Calculated properties

compound  space group  system  functional  remark  result
tetragonal BaCaAg2Te2F2  #99  in the BaSrAg2Te2F2 lattice  PBEsol  doubtful  low-frequency dielectric constant 21.0
trigonal Ge2SSe2Te  #156  -  rVV10  -  calculated bandgap 0.00 eV
rhombohedral Sc2SeS  #166  -  SCAN+rVV10  -  calculated bandgap 0.00 eV
rhombohedral BSiAsN4  #146  -  TM  -  hole effective mass (harmonic mean over directions) 1.307 m0
triclinic Pt10SiGe  #2  -  PET-OMAD-S (machine-learned potential)  doubtful: it relaxed to a cell whose proportions differ from the given one's by over 8%  volume 14.9 A^3/atom
cubic BaSrSi (barium strontium silicide)  #216  -  LDA  -  formation energy from the elements -0.32 eV atom⁻¹
monoclinic HfSiP2  #6  -  rVV10  -  volume 17.1 A^3/atom
Rb2AgTlI4  P2/m  on the lattice of Rb2KTlI4  DSH+SOC  -  calculated bandgap 4.74 eV
ZnS  P3m1  -1.5% biaxial strain in the (10-10) plane  PBEsol  -  lowest zone-centre optic mode frequency (negative when imaginary) 32.03 cm-1
tetragonal PbSi7C8  #115  -  TASK  -  hole effective mass (harmonic mean over directions) 0.827 m0
trigonal intermetallic ScPd2CuGa2  #164  -  PBEsol  -  compression modulus 128 GPa
tetragonal Li2InGaO4 (lithium indium gallium oxide)  #82  -  r2SCAN  -  formation energy from the elements -2.02 eV atom⁻¹